Computed values

YMg2GeN (P4/mmm, tetragonal)
functional: r²SCAN
interband ε2 (3 eV): 15
interband ε2 (5 eV): 7.3

YRuGa3 (Pm-3m)
functional: r²SCAN
interband ε2 (3 eV): 15
interband ε2 (5 eV): 10

Zr5Zn4Ga (P4/mmm, tetragonal)
functional: r²SCAN
interband ε2 (0.5 eV): 38
interband ε2 (0.75 eV): 30
interband ε2 (1 eV): 25
interband ε2 (1.25 eV): 25
interband ε2 (1.5 eV): 30
interband ε2 (2 eV): 27

Ti4Co3Ir (R-3m)
functional: r²SCAN
interband ε2 (0.5 eV): 35
interband ε2 (0.75 eV): 24
interband ε2 (1 eV): 19
interband ε2 (1.25 eV): 18
interband ε2 (1.5 eV): 16
interband ε2 (2 eV): 18

La2Y4Sb3N2 (I4/mmm, tetragonal)
functional: r²SCAN+rVV10
interband ε2 (3 eV): 7.7
interband ε2 (5 eV): 9.0

TiMo2 (Fmmm, orthorhombic)
functional: r²SCAN
interband ε2 (0.5 eV): 58
interband ε2 (0.75 eV): 44
interband ε2 (1 eV): 37
interband ε2 (1.25 eV): 31
interband ε2 (1.5 eV): 33
interband ε2 (2 eV): 27

Ca2BN (C2/m)
functional: r²SCAN+rVV10
interband ε2 (0.5 eV): 38
interband ε2 (0.75 eV): 16
interband ε2 (1 eV): 8.3
interband ε2 (1.25 eV): 11
interband ε2 (1.5 eV): 8.8
interband ε2 (2 eV): 6.5

MoPt2Ge2Si (Pmc21, orthorhombic)
functional: r²SCAN
interband ε2 (3 eV): 18
interband ε2 (5 eV): 14

Au3Zn (I41/acd, tetragonal)
functional: r²SCAN
interband ε2 (0.5 eV): 140
interband ε2 (0.75 eV): 121
interband ε2 (1 eV): 75
interband ε2 (1.25 eV): 34
interband ε2 (1.5 eV): 17
interband ε2 (2 eV): 7.5

Ni3Zn2B (C2/m, monoclinic)
functional: r²SCAN
interband ε2 (0.5 eV): 72
interband ε2 (0.75 eV): 32
interband ε2 (1 eV): 24
interband ε2 (1.25 eV): 24
interband ε2 (1.5 eV): 21
interband ε2 (2 eV): 14

ScHf4Zn5 (P4/mmm)
functional: r²SCAN
interband ε2 (0.5 eV): 26
interband ε2 (0.75 eV): 28
interband ε2 (1 eV): 26
interband ε2 (1.25 eV): 26
interband ε2 (1.5 eV): 27
interband ε2 (2 eV): 26

Pd4Ga3Si (R3, rhombohedral)
functional: r²SCAN
interband ε2 (0.5 eV): 10
interband ε2 (0.75 eV): 17
interband ε2 (1 eV): 23
interband ε2 (1.25 eV): 21
interband ε2 (1.5 eV): 21
interband ε2 (2 eV): 29

RhCu2 (P-3m1, trigonal)
functional: r²SCAN
interband ε2 (3 eV): 11
interband ε2 (5 eV): 5.3

TiTaMoRu (F-43m, cubic)
functional: r²SCAN
interband ε2 (0.5 eV): 34
interband ε2 (0.75 eV): 44
interband ε2 (1 eV): 38
interband ε2 (1.25 eV): 18
interband ε2 (1.5 eV): 24
interband ε2 (2 eV): 40

SrPdZn2 (R-3m, rhombohedral)
functional: r²SCAN
interband ε2 (3 eV): 5.8
interband ε2 (5 eV): 3.6

SrAg2AlS4 (I222, orthorhombic)
functional: r²SCAN
interband ε2 (3 eV): 1.0
interband ε2 (5 eV): 4.5

Y8C3Se3S (R-3m, rhombohedral)
functional: r²SCAN
interband ε2 (0.5 eV): 20
interband ε2 (0.75 eV): 11
interband ε2 (1 eV): 7.9
interband ε2 (1.25 eV): 6.5
interband ε2 (1.5 eV): 4.4
interband ε2 (2 eV): 8.5

TiIrSi (Pnma, orthorhombic)
functional: r²SCAN
interband ε2 (3 eV): 16
interband ε2 (5 eV): 11

La5Au3Al17 (I4mm, tetragonal)
functional: r²SCAN
interband ε2 (3 eV): 17
interband ε2 (5 eV): 7.2

Pd2Te (Pnma, orthorhombic)
functional: r²SCAN
interband ε2 (0.5 eV): 73
interband ε2 (0.75 eV): 47
interband ε2 (1 eV): 35
interband ε2 (1.25 eV): 27
interband ε2 (1.5 eV): 20
interband ε2 (2 eV): 12

Sr2Au4AlSn3 (P-4m2, tetragonal)
functional: r²SCAN
interband ε2 (0.5 eV): 37
interband ε2 (0.75 eV): 32
interband ε2 (1 eV): 22
interband ε2 (1.25 eV): 17
interband ε2 (1.5 eV): 16
interband ε2 (2 eV): 18

Sr2LaGaO (P4/mmm, tetragonal)
functional: r²SCAN+rVV10
interband ε2 (0.5 eV): 24
interband ε2 (0.75 eV): 17
interband ε2 (1 eV): 19
interband ε2 (1.25 eV): 19
interband ε2 (1.5 eV): 20
interband ε2 (2 eV): 15

Nb2Cr3Mn (R-3m, rhombohedral)
functional: r²SCAN
interband ε2 (0.5 eV): 61
interband ε2 (0.75 eV): 52
interband ε2 (1 eV): 42
interband ε2 (1.25 eV): 36
interband ε2 (1.5 eV): 37
interband ε2 (2 eV): 37

ZnAl4 (I4/m)
functional: r²SCAN
interband ε2 (0.5 eV): 94
interband ε2 (0.75 eV): 68
interband ε2 (1 eV): 30
interband ε2 (1.25 eV): 17
interband ε2 (1.5 eV): 16
interband ε2 (2 eV): 37